{"formula": "ZrTa₇C₈", "sg": "I4/mmm, no. 139", "xc": "DFT-PBEsol", "remark": "doubtful", "density of states within about 0.4 eV of the Fermi level [states/eV per atom]": 0.293}
{"formula": "Fe₅B₂Si", "sg": "I4/mcm, no. 140", "case": "+1.5% strain applied along the [001] axis", "xc": "AM05", "density of states within about 0.4 eV of the Fermi level [states/eV per atom]": 0.886, "spin polarisation near the Fermi level [%]": -42.16, "largest spin moment on one atom [μB]": 2.068}
{"formula": "Li2VSe2", "sg": "P-4m2", "case": "spins alternating (110) planes", "xc": "DFT-PBEsol", "density of states within about 0.4 eV of the Fermi level [states/eV per atom]": 0.684, "largest spin moment on one atom [μB]": 1.997, "energy relative to the ferromagnetic start [meV per V atom]": 212.2}
{"formula": "ReSSe", "sg": "P3m1", "case": "on the lattice of WSSe", "xc": "r2SCAN+rVV10", "density of states within about 0.4 eV of the Fermi level [states/eV per atom]": 0.679, "spin polarisation near the Fermi level [%]": 39.01, "largest spin moment on one atom [μB]": 0.643}
{"formula": "LaGdCuO₄", "sg": "Cmcm, no. 63", "xc": "DFT-PBEsol", "density of states within about 0.4 eV of the Fermi level [states/eV per atom]": 0.162, "spin polarisation near the Fermi level [%]": 18.84, "largest spin moment on one atom [μB]": 6.764, "energy relative to the I4mm order [meV/atom]": 3.962}
{"formula": "CoCuZn₄Hg₄", "sg": "Cmm2, no. 35", "xc": "DFT-PBE", "density of states within about 0.4 eV of the Fermi level [states/eV per atom]": 0.310}
{"formula": "NbMo5N6", "sg": "C2/m", "case": "+3% uniaxial strain along [001]", "xc": "vdW-DF", "density of states within about 0.4 eV of the Fermi level [states/eV per atom]": 0.462}
{"formula": "Co3NiSi8", "sg": "C2/m", "case": "+0.8% biaxial strain in the (100) plane", "xc": "DFT-PBE", "density of states within about 0.4 eV of the Fermi level [states/eV per atom]": 0.283, "energy relative to the unstrained cell [meV/atom]": 1.719, "mean in-plane stress, positive in tension [GPa]": 2.557}